Formula, Symmetry, Case, Theory, Ionization energy [eV]
Cd3O2Cl2, P21/c, "(001) surface, 11.9 Å film", LDA, 6.55